DFT-HSE06 gives a complex of O-site N and O-site N in bixbyite In₂O₃ (charge +2, spin 1, about C2 symmetry, nucleus: N with 1 N at 1.29 Å and 3 In at 2.25 to 2.47 Å, part of the defect and with the most spin, mean of 2 alike) a smallest-magnitude principal value of the ¹⁴N hyperfine tensor of -10.5 MHz, a nitrogen-14 hyperfine interaction tensor eigenvalue with the middle absolute value of 20.8 MHz, a ¹⁴N HFC tensor principal value of greatest magnitude of 25.2 MHz and a core-polarization contribution to the ¹⁴N isotropic hyperfine coupling constant of -21.7 MHz.
DFT-HSE06 predicts that Li on Al's site next to Si on Al's site in wurtzite AlN (space group P63mc) (charge 0, spin 1/2, about C1 symmetry, nucleus: N with 3 Al at 1.88 to 1.89 Å and 1 Li at 2.36 Å, with the most spin) has a smallest-magnitude principal value of the ¹⁴N hyperfine tensor of -12.6 MHz, a nitrogen-14 hyperfine interaction tensor eigenvalue with the middle absolute value of -12.7 MHz, a ¹⁴N HFC tensor principal value of greatest magnitude of 91.8 MHz and a core-polarization contribution to the ¹⁴N isotropic hyperfine coupling constant of -34.4 MHz.
DFT-HSE06 gives Cd on Ga's site next to interstitial Li in wurtzite GaN (space group P63mc) (charge +1, spin 1/2, about Cs symmetry, nucleus: N with 4 Ga at 1.94 to 1.95 Å, 2.98 Å from the atom with the most spin, mean of 2 alike) a smallest-magnitude principal value of the ¹⁴N hyperfine tensor of -0.80 MHz, a nitrogen-14 hyperfine interaction tensor eigenvalue with the middle absolute value of -0.81 MHz, a ¹⁴N HFC tensor principal value of greatest magnitude of 9.86 MHz and a core-polarization contribution to the ¹⁴N isotropic hyperfine coupling constant of -3.59 MHz.
DFT-HSE06 gives a complex of Si-site B and Si-site B in sinoite (Si₂N₂O) (charge -1, spin 1/2, about C1 symmetry, nucleus: N with 1 B at 1.59 Å and 2 Si at 1.71 to 1.73 Å, 2.64 Å from the atom with the most spin) a smallest-magnitude principal value of the ¹⁴N hyperfine tensor of 4.26 MHz, a nitrogen-14 hyperfine interaction tensor eigenvalue with the middle absolute value of 4.45 MHz, a ¹⁴N HFC tensor principal value of greatest magnitude of 9.75 MHz and a core-polarization contribution to the ¹⁴N isotropic hyperfine coupling constant of -1.61 MHz.